Simulation summary

Calculations on AsNb2Rb3Se11 (space group Cc) with r2SCAN+rVV10 yield a me* of 1.60 mₑ.

Calculations on CaCl6Ru (space group C2/m) with r2SCAN+rVV10 yield a me* of 16.00 mₑ.